Crystal & Case & Theory & Remark & Result \\
\hline
bare TiN(100) & reaction MoF6 → MoF5* + F* (dissociative adsorption), 1.16 nm² cell & RPBE//r²SCAN+rVV10 & r2SCAN+rVV10 missed its lab check on barriers; a higher saddle may lie on the way; a structure isn't fully relaxed; its electronic state is in doubt; the path was followed in a higher electronic state & surface reaction barrier from the adsorbed reactant, E_act 0.83 eV; saddle-point energy relative to the separated reactants -2.13 eV; barrier for the reverse reaction 2.37 eV \\
dimer-reconstructed Si(100)-(2×1) surface with each dimer atom capped by one H & etch step (*Si)2(*SiH)SiH + HF(g) → (*Si)(*SiH)SiHF + *SiH (HF breaking the Si-Si back bond), 1.18 nm² surface cell & RPBE//r²SCAN+rVV10 & r2SCAN+rVV10 missed its lab check on barriers & forward activation barrier starting from the adsorbed reactant 1.71 eV; transition-state energy vs. reactants at infinite separation 1.75 eV; reverse activation barrier, E_a,rev 1.82 eV; effective barrier, defined as the largest rise from any state to a later state 1.75 eV \\
bilayer-stepped 4H-SiC(000-1), otherwise H-saturated & reaction PH3(g) → PH2* + H* (dissociative adsorption; PH2 goes to the Si atom and H to the C atom) at an atom of a step's edge and a top atom bonded to it (bare Si and bare C), 2.62 nm² surface cell & RPBE//r²SCAN+rVV10 & r2SCAN+rVV10 missed its lab check on barriers & surface reaction barrier from the adsorbed reactant, E_act 0.55 eV; saddle-point energy relative to the separated reactants 0.41 eV; barrier for the reverse reaction 2.57 eV \\
bare Mo(110) & reaction Al(iBu)3 → C12H26Al* + H* (by C-H scission; Al(iBu)3 = triisobutylaluminium), 1.54 nm² cell & optB88-vdW//r²SCAN+rVV10 & r2SCAN+rVV10 missed its lab check on barriers; a lower path may exist & E_TS − E_IS, with the adsorbed state as initial state (IS) 0.51 eV; E_TS − E(separated reactants) -2.06 eV \\
amorphous Al2O3 bearing 7.2 fluorine atoms per square nanometer & reaction F* + MoOCl4 → Cl* + MoOFCl3, 1.11 nm² supercell & HSE06-D3(BJ)//r²SCAN+rVV10 & r2SCAN+rVV10 missed its lab check on barriers; a lower path may exist; includes a rearrangement of the surface; one patch of a glass that a learned potential made; the slab has a lower form & E_TS − E_IS, with the adsorbed state as initial state (IS) 0.99 eV \\
amorphous TiO2 with 4.1 OH per nm² & reaction O-H* + MoCp2H2 → O-MoH2(C5H5)* + CpH (MoCp2H2 = bis(cyclopentadienyl)dihydridomolybdenum), 1.46 nm² cell & rev-vdW-DF2//r²SCAN+rVV10 & r2SCAN+rVV10 missed its lab check on barriers; a lower path may exist; one patch of a glass that a learned potential made & E_TS − E_IS, with the adsorbed state as initial state (IS) 1.36 eV; E_TS − E(separated reactants) 0.16 eV \\
SiOCH model surface of methylated a-SiO2 (2.8 Si-CH3/nm², 1.4 OH/nm²) & reaction OH* + EtSH → SEt* + H2O (EtSH = ethanethiol), 1.45 nm² supercell & r²SCAN+rVV10 & this method missed its lab check on barriers; one patch of a glass that a learned potential made; the slab may have a lower form & E_TS − E_IS, with the adsorbed state as initial state (IS) 1.64 eV; E_TS − E(separated reactants) 1.02 eV \\
bare amorphous HfO2 & etch step (*Br)2(*O)2HfBr2 → the surface without it + HfBr4(g) (HfBr4 leaving; once the site has reacted with 4 HBr), 1.19 nm² cell & ωB97M-V//r²SCAN+rVV10 & not checked against measurements; a lower path may exist; it's only for a move to another site; one patch of a glass that a learned potential made; the saddle may be that of another motion & forward activation barrier from an intermediate state 0.68 eV; reverse reaction barrier with an intermediate as the initial state 0.96 eV \\
H-covered Ge(110) & reaction SiCl2(g) + H* → SiHCl2* (insertion in a surface bond) at a surface Ge atom, 1.36 nm² cell & ωB97M-V//r²SCAN+rVV10 with a CCSD(T) cluster correction & not checked against measurements & surface reaction barrier from the adsorbed reactant, E_act 0.77 eV; saddle-point energy relative to the separated reactants 0.35 eV; barrier for the reverse reaction 2.36 eV \\
Si0.5Ge0.5(100)(2×1)-H with all dimer atoms singly H-terminated & reaction Si-H* + AlMe2(OiPr) → Si-AlMe(OiPr)* + CH4 (ligand exchange on a hydrogen-ended surface), 1.22 nm² surface cell & RPBE//r²SCAN+rVV10 & not checked against measurements; one random arrangement of the alloy & surface reaction barrier from the adsorbed reactant, E_act 1.03 eV; saddle-point energy relative to the separated reactants 1.45 eV; reverse activation energy from the adsorbed products 1.58 eV; overall energy barrier including desorption (largest rise from any state to a later one) 1.45 eV \\
Ru(0001) surface, no adsorbates or surface termination groups & reaction Et* + H* → C2H6 (ligand's removal by adsorbed hydrogen; following C2H6 → Et* + H*), 1.01 nm² surface cell & r²SCAN+rVV10 & not checked against measurements & E_a 0.96 eV; reverse activation energy from the adsorbed products 0.60 eV \\
bare (010) face of alpha-phase MoO3 & ligand transfer O* + TiF4 → O-TiF3* + F*, which hands F to a top Mo atom (originally bonded to 6 O), 1.29 nm² surface cell & RPBE//r²SCAN+rVV10 & not checked against measurements; a lower path may exist; the slab may be too thin & forward activation barrier starting from the adsorbed reactant 1.03 eV; transition-state energy vs. reactants at infinite separation 1.49 eV; reverse activation barrier, E_a,rev 0.03 eV; effective barrier, defined as the largest rise from any state to a later state 1.49 eV \\
disordered RuO2 on Ru(0001) with an OH density of 3.8 nm⁻² (ruthenium native-oxide model) & reaction Ru(tmm)(CO)3 → Ru(CO)3* + tmm* (Ru(tmm)(CO)3 = tricarbonyl(trimethylenemethane)ruthenium), 1.57 nm² supercell & optB88-vdW//r²SCAN+rVV10 & r2SCAN+rVV10 missed its lab check on barriers; includes a change of the surface's moments; its electronic state is in doubt; one patch of a glass that a learned potential made; the adsorbed molecule has a nearly broken bond & E_TS − E_IS, with the adsorbed state as initial state (IS) 1.62 eV \\
amorphous Si3N4 with 4.3 NH2 and 4.3 NH per 100 Å² of surface & reaction N-H* + Ru(EtCp)(NC4H4) → N-Ru(EtCp)* + pyrrole (Ru(EtCp)(NC4H4) = (ethylcyclopentadienyl)(pyrrolyl)ruthenium), 1.16 nm² supercell & rev-vdW-DF2//r²SCAN+rVV10 & r2SCAN+rVV10 missed its lab check on barriers; its edge-sharing tetrahedra may be unusually reactive; one patch of a glass that a learned potential made; the slab has a lower form & E_TS − E_IS, with the adsorbed state as initial state (IS) 1.17 eV; E_TS − E(separated reactants) 0.31 eV \\
hydroxylated monoclinic ZrO2 (-111) surface with a bridging OH density of 4.5 nm⁻² & reaction O-H* + MoOCl4 → O-MoOCl3* + HCl, 1.33 nm² supercell & HSE06-D3(BJ)//r²SCAN+rVV10 & r2SCAN+rVV10 missed its lab check on barriers; a lower path may exist; includes a rearrangement of the surface & E_TS − E_IS, with the adsorbed state as initial state (IS) 0.47 eV \\
hydroxylated hexagonal La2O3(0001), with 10.0 OH per nm² & reaction OH* + aniline → NHPh* + H2O, 1.20 nm² cell & r²SCAN+rVV10 & this method missed its lab check on barriers; includes a rearrangement of the surface; the slab has a lower form; the surface has many forms, and lower ones may exist & E_TS − E_IS, with the adsorbed state as initial state (IS) 0.36 eV \\